| Formula | Space group | Case | Theory | Remark | Result |
|---|---|---|---|---|---|
| Ga2Al2Ge4TeSe3 | #160 | - | r2SCAN+rVV10 | - | ΔE_f -0.5 eV per atom |
| Cu3Ag17 | P1 | - | r2SCAN+rVV10 | - | atomic volume 16 Å³ per atom |
| NaLaVO4 | #129 | - | DFT (r2SCAN) | - | bulk modulus B 123 GPa |
| (11-23) InAlAs2 surface | #160 | - | r2SCAN+rVV10 | - | surface energy per unit area 1.0 J/m² |
| CsHg2 | Imma | (101) surface | DFT (r2SCAN) | - | DFT-r2SCAN adsorption energy of atomic hydrogen 0.29 eV; ΔE_ads(OH) at the r²SCAN level -0.29 eV; r2SCAN adsorption energy of H relative to that of OH 0.58 eV |
| Y4O | P-3m1 | - | DFT (r2SCAN) | the magnetic order is undecided | magnetization M 0.1 μ_B/atom |
| KAu4In2 | #139 | - | DFT (r2SCAN) | - | mass per unit volume 11.63 g/cm3; cohesive energy 3.02 eV per atom; DOS(E_F) 0.294 per eV per atom |
| Y3MgNi2Bi4 | #160 | - | HSE06+D3 | - | magnetization M 0.0 μ_B/atom |
| Sc4Te4Se | #12 | - | r2SCAN+rVV10 | - | atomic volume 26 Å³ per atom |
| RhPd3ZnIn3 | R-3m | (11-20) surface | RPBE | - | energy of hydrogen adsorption with the revised Perdew–Burke–Ernzerhof (RPBE) functional -0.18 eV |
| Ti3Ta18Nb3Hg5Cd | #35 | - | DFT (r2SCAN) | - | atomic volume 19 Å³ per atom |
| Sc2S3 | P-1 | - | DFT (PBEsol) | - | modulus of elasticity in shear 38 GPa; Young's modulus E 97 GPa |